Calculated properties

- Hf2Pt6B (Fm-3m): r2SCAN meta-GGA heat of formation -0.80 eV atom⁻¹
- Ag1 Cd2 Ga1 Te4 (Pm): DFT (PBEsol) heat of formation -0.25 eV atom⁻¹
- K5PtAgO2 (P4/mmm): DFT-LDA (remark: doubtful: it includes the strain energy of another functional's geometry) heat of formation -0.74 eV atom⁻¹
- Br6 Ca1 Ti1 (R3̄): DFT (PBEsol) heat of formation -1.61 eV atom⁻¹
- In1 O4 Os1 (P2₁/c): vdW-DF-cx (remark: doubtful: it includes the strain energy of another functional's geometry) heat of formation -1.42 eV atom⁻¹
- RbBrF (I4/mmm): DFT-LDA (remark: doubtful: it includes the strain energy of another functional's geometry) heat of formation -2.06 eV atom⁻¹
- Ta2V2C3 (R3m): r2SCAN meta-GGA heat of formation -0.57 eV atom⁻¹
- Ca4 Hg1 Sn2 (R3̄m): DFT (PBEsol) heat of formation -0.68 eV atom⁻¹
- Na3TaS4 (I-42m): HSE06 hybrid DFT heat of formation -1.22 eV atom⁻¹
- Mo5 Nb1 (P3̄m1): HSE06 hybrid DFT (remark: doubtful: it includes the strain energy of another functional's geometry) heat of formation -0.06 eV atom⁻¹
- Ag1 Ge1 Rh2 (Pm3̄m): HSE06 hybrid DFT (remark: doubtful: it includes the strain energy of another functional's geometry) heat of formation -0.33 eV atom⁻¹
- Ge2Si11C (Imm2): DFT (PBEsol) heat of formation 0.14 eV atom⁻¹
- ordered BiSbSe₁.₅Te₁.₅ (Imm2): AM05 (remark: doubtful: it includes the strain energy of another functional's geometry) heat of formation -0.06 eV atom⁻¹
- C1 Cu1 S2 Sb2 (P3m1): r2SCAN meta-GGA heat of formation 0.39 eV atom⁻¹
- ordered AuGaS₁.₅Te₀.₅ (C2): r2SCAN meta-GGA heat of formation -0.41 eV atom⁻¹
- Ge1 Si2 W2 Zr1 (Amm2): PET-OMAD-S (machine-learned potential) heat of formation -0.03 eV atom⁻¹
- PbFBr (P4/nmm): SOGGA11 (remark: doubtful: it includes the strain energy of another functional's geometry) heat of formation -1.28 eV atom⁻¹
- Au3 Co1 Sn4 (P3̄m1): DFT (PBEsol) heat of formation -0.19 eV atom⁻¹
- Ba3 Fe2 O9 Sr1 (P3̄m1): r2SCAN meta-GGA heat of formation -2.30 eV atom⁻¹
- YTi2As3 (I4/mmm): r2SCAN meta-GGA heat of formation -1.13 eV atom⁻¹
- Co3Ni2AgIn2 (R3m): BEEF-vdW heat of formation 0.25 eV atom⁻¹
- Hf3 S7 Se1 V1 (P3m1): SevenNet-l3i5 (machine-learned potential) (remark: doubtful: it includes the strain energy of another functional's geometry) heat of formation -1.31 eV atom⁻¹
- Ga3 Mn2 (P3̄m1): PET-OMat-S (machine-learned potential) heat of formation -0.11 eV atom⁻¹
- Co3 Sb1 Sn2 (P4/mmm): r2SCAN meta-GGA heat of formation 0.33 eV atom⁻¹